{"compound": "Ag2 Mg1 S4 Sn1", "space_group": "I-4, #82", "method": "DFT-r2SCAN", "constant-volume specific heat capacity at 298 K [kJ/(kg K)]": 0.375}
{"compound": "In1 Nb1 O4", "space_group": "C2/m, #12", "method": "DFT-r2SCAN", "constant-volume specific heat capacity at 298 K [kJ/(kg K)]": 0.421}
{"compound": "Au1 O4 Sb1", "space_group": "Cc, #9", "method": "DFT-r2SCAN", "constant-volume specific heat capacity at 298 K [kJ/(kg K)]": 0.295}
{"compound": "Se2 Sm1 Tl1", "space_group": "R-3m, #166", "method": "r2SCAN+rVV10", "constant-volume specific heat capacity at 298 K [kJ/(kg K)]": 0.190}
{"compound": "Bi2CuF12", "space_group": "P-1", "method": "r2SCAN+rVV10", "constant-volume specific heat capacity at 298 K [kJ/(kg K)]": 0.445}
{"compound": "Cl4 Np1 O1", "space_group": "I4/m, #87", "method": "r2SCAN+rVV10", "constant-volume specific heat capacity at 298 K [kJ/(kg K)]": 0.346}
{"compound": "O12 S3 Sn2", "space_group": "R-3, #148", "method": "r2SCAN+rVV10", "constant-volume specific heat capacity at 298 K [kJ/(kg K)]": 0.522}
{"compound": "As1 P1 Sr3", "space_group": "P2₁/c, #14", "method": "r2SCAN+rVV10", "constant-volume specific heat capacity at 298 K [kJ/(kg K)]": 0.325}
{"compound": "ordered Hg₀.₅Cd₀.₅S", "space_group": "R3m, #160", "method": "r2SCAN+rVV10", "constant-volume specific heat capacity at 298 K [kJ/(kg K)]": 0.247}
{"compound": "ordered Mg₀.₅Cd₀.₅Te", "space_group": "Amm2, #38", "method": "r2SCAN+rVV10", "constant-volume specific heat capacity at 298 K [kJ/(kg K)]": 0.244}
{"compound": "Ca1 Cs2 Te4 Th1", "space_group": "P2/m, #10", "method": "r2SCAN+rVV10", "constant-volume specific heat capacity at 298 K [kJ/(kg K)]": 0.187}
{"compound": "Ag1 Cr1 Se2", "space_group": "R3m, #160", "method": "DFT-r2SCAN", "constant-volume specific heat capacity at 298 K [kJ/(kg K)]": 0.298}
{"compound": "La2 O7 Pd2", "space_group": "Fd-3m, #227", "method": "DFT-r2SCAN", "constant-volume specific heat capacity at 298 K [kJ/(kg K)]": 0.359}
{"compound": "Bi2 Cr1 O6", "space_group": "Aea2, #41", "method": "DFT-r2SCAN", "constant-volume specific heat capacity at 298 K [kJ/(kg K)]": 0.313}
{"compound": "In2 S3 Se1 Y2", "space_group": "P3m1, #156", "method": "r2SCAN+rVV10", "constant-volume specific heat capacity at 298 K [kJ/(kg K)]": 0.326}
{"compound": "F1 N1 Zr1", "space_group": "P2₁/c, #14", "method": "DFT-r2SCAN", "constant-volume specific heat capacity at 298 K [kJ/(kg K)]": 0.467}
{"compound": "spinel CdSc₂S₄", "method": "DFT-r2SCAN", "constant-volume specific heat capacity at 298 K [kJ/(kg K)]": 0.479}
{"compound": "Se3 Sr1 Zr1", "space_group": "Pnma, #62", "method": "r2SCAN+rVV10", "constant-volume specific heat capacity at 298 K [kJ/(kg K)]": 0.288}
{"compound": "Sc2P3N7", "space_group": "P-421m", "method": "DFT-r2SCAN", "constant-volume specific heat capacity at 298 K [kJ/(kg K)]": 0.626}
{"compound": "B6 Cd1 O18 Sn1 Sr6", "space_group": "R-3, #148", "method": "DFT-r2SCAN", "constant-volume specific heat capacity at 298 K [kJ/(kg K)]": 0.491}
{"compound": "Cs2 F6 Nb1", "space_group": "P-3m1, #164", "method": "DFT-r2SCAN", "constant-volume specific heat capacity at 298 K [kJ/(kg K)]": 0.425}
{"compound": "F4 Fr1 La1", "space_group": "Pnma, #62", "method": "DFT-r2SCAN", "constant-volume specific heat capacity at 298 K [kJ/(kg K)]": 0.314}
{"compound": "Ba2 I6 Sr1", "space_group": "P-62m, #189", "method": "r2SCAN+rVV10", "constant-volume specific heat capacity at 298 K [kJ/(kg K)]": 0.197}
{"compound": "Ba2 Gd1 In1 Se5", "space_group": "Cmc2₁, #36", "method": "r2SCAN+rVV10", "constant-volume specific heat capacity at 298 K [kJ/(kg K)]": 0.231}
{"compound": "Hg1 Mg2 Te3", "space_group": "Cc, #9", "method": "r2SCAN+rVV10", "constant-volume specific heat capacity at 298 K [kJ/(kg K)]": 0.226}
{"compound": "MnV4Se8", "space_group": "F-43m", "method": "DFT-r2SCAN", "constant-volume specific heat capacity at 298 K [kJ/(kg K)]": 0.340}
{"compound": "Ba1 Se1 Sr1 Te1", "space_group": "R3m, #160", "method": "r2SCAN+rVV10", "constant-volume specific heat capacity at 298 K [kJ/(kg K)]": 0.227}
{"compound": "NaGaSi2O6", "space_group": "C2/c", "method": "DFT-r2SCAN", "constant-volume specific heat capacity at 298 K [kJ/(kg K)]": 0.675}
{"compound": "SrInAlTe4", "space_group": "P4/nbm", "method": "r2SCAN+rVV10", "constant-volume specific heat capacity at 298 K [kJ/(kg K)]": 0.226}
{"compound": "alpha-PbO", "space_group": "P4/nmm, #129", "method": "r2SCAN+rVV10", "constant-volume specific heat capacity at 298 K [kJ/(kg K)]": 0.197}
{"compound": "Na2Sb2(C2O4)F6", "space_group": "C2/c", "method": "DFT-r2SCAN", "constant-volume specific heat capacity at 298 K [kJ/(kg K)]": 0.615}
{"compound": "Ca2 Mn1 N3", "space_group": "C2/c, #15", "method": "DFT-r2SCAN", "constant-volume specific heat capacity at 298 K [kJ/(kg K)]": 0.654}